crystal & space group & case & theory & energy relative to the Pmma ordering with 67% unlike pairs [meV/atom] \\
\hline
orthorhombic ordered W0.5Mo0.5O3 & Pmma, No. 51 & ordered, space group Pmma, 33% unlike pairs & GGA-PBEsol & -0.629 \\